Simulation summary

Formula, Functional, Remark, VBO (GaN − Hf₀.₇Ga₀.₃O₁.₅₉N₀.₁₈) [eV]
amorphous Hf0.7Ga0.3O1.59N0.18 on GaN, r²SCAN with hybrid band edges, a learned potential made the glass, 0.417